{"compound": "non-crystalline In–Ga–Zn oxide with [In]:[Ga]:[Zn] = 1:1:2", "system": "O atom (bonded to 2 In and 2 Ga; 3.09 Å from the defect) at an O vacancy holding one H (charge -1; as H on metal; the missing O was bonded to 2 Ga and 1 Zn; nearest metals In at 1.8 Å, Zn at 2.1 Å, Ga at 2.7 Å, In at 3.0 Å and Ga at 3.1 Å)", "method": "HSE06 on r²SCAN geometries", "remark": "such values missed their lab check; a learned potential made the glass; it may ionize in a larger cell; metals trap two of the electrons, and in HSE06 such forms are almost never as stable as charge +1", "quadrupole coupling C_Q of ¹⁷O [MHz]": 1.65}
{"compound": "H/Si(001)-(2×1) with ε∥ = +1.5%", "system": "reaction H* + H* → H2(g) (recombinative desorption; both atoms leave one Si atom) with both atoms from the first of two neighbouring top atoms that aren't dimerised (SiH-H and SiH-H), lateral cell area of 2.44 nm²", "method": "RPBE//r²SCAN+rVV10", "remark": "not checked against measurements", "reaction energy (to the separated products) [eV]": 1.39, "reaction energy (to the adsorbed products, before desorption) [eV]": 1.77}
{"compound": "hydroxylated monoclinic ZrO2(-111), with 4.5 bridging OH per nm²", "system": "tetrakis(dimethylamido)hafnium adsorbed on a full inhibitor layer of butylphosphonic acid (bound by BuPO3H2 + OH* → PC4H10O3* + H2O; 4.5 per nm²), less one molecule per cell,, 1.33 nm² cell", "method": "rev-vdW-DF2//r²SCAN+rVV10", "remark": "not checked against measurements; the reference layer relaxed to a lower form", "molecular adsorption energy (negative if bound) [eV]": -0.79}
{"compound": "gaseous Zn(OH)(hfac)", "system": "name: (hexafluoroacetylacetonato)(hydroxo)zinc", "method": "PBE0-D3(BJ)//ωB97X-D3(BJ)", "remark": "not checked against measurements", "vertical ionization energy [eV]": 10.00, "adiabatic ionization energy [eV]": 9.80, "vertical electron affinity [eV]": 1.58, "adiabatic electron affinity [eV]": 2.08, "anion vertical detachment energy [eV]": 2.53}
{"compound": "gaseous MnO", "system": "name: manganese monoxide", "method": "B2GP-PLYP-D3(BJ)//ωB97X-D3(BJ)", "remark": "not checked against measurements", "adiabatic ionization energy [eV]": 8.33}
{"compound": "β-gallium sesquioxide", "system": "As_Ga defect, octahedral Ga position, charge q = 0, defect density 1e20 cm⁻³", "method": "HSE06 (partly with r²SCAN force constants) + T-matrix and Boltzmann transport", "remark": "the same calculation in r2SCAN missed its lab check; the longest shear waves are probably too slow", "mean phonon-defect scattering rate (1 THz) [ns⁻¹]": 0.13}
{"compound": "non-crystalline In–Ga–Zn oxide with [In]:[Ga]:[Zn] = 2:2:1", "system": "Zn atom (bonded to 5 O; 3.96 Å from the defect) at interstitial H (charge -1; as H on metal; nearest metals Ga at 1.8 Å, In at 2.0 Å, In at 2.7 Å, In at 3.0 Å and Ga at 3.0 Å)", "method": "LAK on r²SCAN geometries", "remark": "such values missed their lab check; a learned potential made the glass; usually not the lowest form at this charge; the sign means little, as η is near 1", "quadrupole coupling C_Q of ⁶⁷Zn [MHz]": -10.0}
{"compound": "adsorbate-free Ru(0001)", "system": "surface Ru atom (bonded to H and 9 Ru, and to C of the adsorbate; level with the adsorbate-free surface's top heavy atom; one of 3 alike) beside reacted (benzene)(1,3-cyclohexadiene)ruthenium (split into C12H13Ru (on Ru) and H (on Ru)), areal coverage of 0.99 per square nanometer", "method": "r²SCAN ΔSCF on r²SCAN+rVV10 geometries", "remark": "its lab check passed, but had no case like this; other products may be lower", "core-level Ru 3d5/2 binding energy (from the Fermi level, calibrated to one measured line) [eV]": 279.76, "core-level Ru 3d5/2 binding-energy shift (relative to the substrate's own line) [eV]": -0.24, "initial-state part of the Ru 3d5/2 shift (relative to the substrate's own line) [eV]": -0.21, "final-state (screening) part of the Ru 3d5/2 shift (relative to the substrate's own line) [eV]": -0.03}
{"compound": "Ta single atom on pristine 2D hexagonal bilayer SiO2, free-standing", "system": "at the relaxed adatom position", "method": "r²SCAN+rVV10", "remark": "this method missed its lab check", "distance from the sheet's mid-plane [Å]": 4.57}
{"compound": "(001)-oriented polar orthorhombic Hf0.5Zr0.5O2 (space group Pca2_1) between short-circuited (111)-oriented silver electrodes", "system": "8 cation planes thick, ordered alloy, fcc Ag strained to fit the film, abrupt single-domain model, polarization counted from cubic fluorite, at the interface that the polarization points toward", "method": "r²SCAN+rVV10", "remark": "not checked against measurements", "areal density of contacts from the film's O to the electrode's Ag [per nm²]": 1.3, "shortest length of contacts from the film's O to the electrode's Ag [Å]": 2.46, "mean length of contacts from the film's O to the electrode's Ag [Å]": 2.46, "areal density of contacts from the film's Zr to the electrode's Ag [per nm²]": 11.4, "shortest length of contacts from the film's Zr to the electrode's Ag [Å]": 2.94, "mean length of contacts from the film's Zr to the electrode's Ag [Å]": 3.25}
{"compound": "the aqueous cleavage of the Si-N bond of Si(NH2)-NH at a corner of the cage Si4(NH)6, whose other corners bear H (a cluster model of silicon nitride) by OH⁻", "system": "3 further explicit waters, etchant at 1 mol/L, associative path", "method": "r²SCAN-D4/SMD//B3LYP-D4", "remark": "this method missed its lab check", "Gibbs energy of the reactant complex relative to the separated reactants (25 °C) [kJ/mol]": 20.2, "Gibbs energy of the first transition state relative to the separated reactants (Si-O forms, 25 °C) [kJ/mol]": 48.4, "Gibbs energy of the intermediate relative to the separated reactants (adduct, 25 °C) [kJ/mol]": 19.9, "Gibbs energy of the second transition state relative to the separated reactants (Si-N breaks and H transfer, 25 °C) [kJ/mol]": 25.1, "Gibbs energy of the product complex relative to the separated reactants (25 °C) [kJ/mol]": -101.1}
{"compound": "wurtzite zinc monoxide", "space_group": "#186", "system": "Sb_Zn defect, most stable configuration of each charge state", "method": "DFT-HSE06", "remark": "not checked against measurements", "relaxation volume (charge +3, Fermi level at the valence band top) [Å³]": 19.8, "relaxation volume (charge +3, Fermi level at the conduction band bottom) [Å³]": 27.6, "slope of the formation energy with tensile biaxial strain in the (001) plane (charge +3, Fermi level at the valence band top) [meV/%]": -289, "slope of the formation energy with tensile strain under uniaxial stress along [100] (charge +3, Fermi level at the valence band top) [meV/%]": -82}
{"compound": "amorphous InGaZnO4 with a low mass density of 4.75 g cm⁻³", "system": "O atom (bonded to 2 In and 1 Ga at 1.85 to 2.12 Å), sample 3, generated by quenching, no defect introduced", "method": "LAK on r²SCAN geometries", "remark": "such values missed their lab check; a learned potential made the glass", "quadrupole coupling C_Q of ¹⁷O [MHz]": 4.44}
{"compound": "RhSn2", "space_group": "#64", "system": "r2SCAN-relaxed structure, b < c < a", "method": "PBEsol + Boltzmann transport with a constant relaxation time", "remark": "the same calculation in r2SCAN missed its lab check on Hall coefficients for a constant mean free path; so anisotropic that a polycrystal's value can lie far from the mean", "ordinary weak-field Hall coefficient at 295 K (negative if electron-like) (field along a) [×10⁻¹⁰ m³/C]": -1.70, "ordinary weak-field Hall coefficient at 295 K (negative if electron-like) (field along b) [×10⁻¹⁰ m³/C]": 6.88, "ordinary weak-field Hall coefficient at 295 K (negative if electron-like) (field along c) [×10⁻¹⁰ m³/C]": 5.16, "ordinary weak-field Hall coefficient at 295 K (negative if electron-like) (averaged over directions) [×10⁻¹⁰ m³/C]": 3.45}
{"compound": "amorphous In-Ga-Zn oxide (In:Ga:Zn = 1:2:1)", "system": "Zn atom (neighbours O at 1.91, 1.91 and 1.92 Å; nearest metal Zn at 3.08 Å; 2.05 Å from the defect) at an O vacancy (charge +1; the missing O was bonded to 2 In, 1 Ga and 1 Zn; nearest metals Zn at 2.1 Å, In at 2.2 Å, In at 2.3 Å, Ga at 2.5 Å and In at 3.3 Å)", "method": "LAK on r²SCAN geometries", "remark": "not checked against measurements; a learned potential made the glass; the isotropic part lacks core polarization; this form is never the stable one in HSE06", "isotropic ⁶⁷Zn hyperfine coupling [MHz]": 123, "principal ⁶⁷Zn hyperfine value (smallest in size) [MHz]": 114, "principal ⁶⁷Zn hyperfine value (middle in size) [MHz]": 116, "principal ⁶⁷Zn hyperfine value (largest in size) [MHz]": 139}
{"compound": "an adlayer of PhEt on Mo(321)", "system": "1.67 nm² cell, PhEt: ethylbenzene", "method": "rev-vdW-DF2", "remark": "a forced packing, past saturation", "work function (3.0 per nm²) [eV]": 3.06, "mean Bader charge per adsorbate (3.0 per nm²) [e]": -0.90}